Au2ZnSn (Pmmn, no. 59)
functional: DFT (r2SCAN)
Au-site V_zz: 17.7 ×10²¹ V/m²
gold electric field gradient (EFG) asymmetry parameter: 0.98
abs(C_Q) for Au: 234 MHz
highest Au NQR frequency: 134 MHz

Nb8Au (I4/mmm)
functional: DFT (r2SCAN)
Au-site V_zz: 14.1 ×10²¹ V/m²
gold electric field gradient (EFG) asymmetry parameter: 0.00
abs(C_Q) for Au: 186 MHz
highest Au NQR frequency: 93.1 MHz

HgSn2Bi2 (P4/mbm, no. 127)
functional: r2SCAN+rVV10
Hg-site V_zz: 7.00 ×10²¹ V/m²
mercury electric field gradient (EFG) asymmetry parameter: 0.00
abs(C_Q) for Hg: 65.5 MHz
highest Hg NQR frequency: 32.7 MHz

LaRhIrO6 (P-31c, no. 163)
functional: DFT (r2SCAN)
Ir-site V_zz: 8.90 ×10²¹ V/m²
iridium electric field gradient (EFG) asymmetry parameter: 0.00
abs(C_Q) for Ir: 176 MHz
highest Ir NQR frequency: 87.8 MHz

Sc4OsCu2Ga (R-3m, no. 166)
functional: DFT (r2SCAN)
Os-site V_zz: 0.36 ×10²¹ V/m²
osmium electric field gradient (EFG) asymmetry parameter: 0.00
abs(C_Q) for Os: 7.53 MHz
highest Os NQR frequency: 3.77 MHz

NaAg2OsCl8 (P2/m, no. 10)
functional: r2SCAN+rVV10
Os-site V_zz: 14.0 ×10²¹ V/m²
osmium electric field gradient (EFG) asymmetry parameter: 0.27
abs(C_Q) for Os: 290 MHz
highest Os NQR frequency: 147 MHz

CaIrCuGe2 (I-4m2, no. 119)
functional: DFT (r2SCAN)
Ir-site V_zz: -12.1 ×10²¹ V/m²
iridium electric field gradient (EFG) asymmetry parameter: 0.00

CrPd3Pt4 (I4/mmm, no. 139)
functional: DFT (r2SCAN)
Pt-site V_zz: -2.80 ×10²¹ V/m²
platinum electric field gradient (EFG) asymmetry parameter: 0.06

Cu2HgBr6 (C2/c, no. 15)
functional: r2SCAN+U+rVV10
Hg-site V_zz: -15.9 ×10²¹ V/m²
mercury electric field gradient (EFG) asymmetry parameter: 0.01

CaInIrO6 (P-31c, no. 163)
functional: DFT (r2SCAN)
Ir-site V_zz: 11.0 ×10²¹ V/m²
iridium electric field gradient (EFG) asymmetry parameter: 0.00
abs(C_Q) for Ir: 218 MHz
highest Ir NQR frequency: 109 MHz

Ti2Ni2Ir2ZnAl (P-4m2, no. 115)
functional: DFT (r2SCAN)
Ir-site V_zz: -1.49 ×10²¹ V/m²
iridium electric field gradient (EFG) asymmetry parameter: 0.10

KAg2IrCl6 (R-3, no. 148)
functional: r2SCAN+rVV10
Ir-site V_zz: 0.43 ×10²¹ V/m²
iridium electric field gradient (EFG) asymmetry parameter: 0.00
abs(C_Q) for Ir: 8.43 MHz
highest Ir NQR frequency: 4.21 MHz

Sr2AuIn2 (C2/m, no. 12)
functional: DFT (r2SCAN)
Au-site V_zz: 17.3 ×10²¹ V/m²
gold electric field gradient (EFG) asymmetry parameter: 0.33
abs(C_Q) for Au: 229 MHz
highest Au NQR frequency: 116 MHz

SrIrO3 (R-3c, no. 167)
functional: DFT (r2SCAN)
Ir-site V_zz: 6.93 ×10²¹ V/m²
iridium electric field gradient (EFG) asymmetry parameter: 0.03

Rh5Ir (P4/mmm, no. 123)
functional: DFT (r2SCAN)
Ir-site V_zz: 1.45 ×10²¹ V/m²
iridium electric field gradient (EFG) asymmetry parameter: 0.00
abs(C_Q) for Ir: 28.5 MHz
highest Ir NQR frequency: 14.3 MHz

BaIrP (Cmce, no. 64)
functional: DFT (r2SCAN)
Ir-site V_zz: 47.4 ×10²¹ V/m²
iridium electric field gradient (EFG) asymmetry parameter: 0.06